First-principles data

Within PBE, orthorhombic BrCaSb in No. 69 is found to have an E_f of -1.12 eV per atom.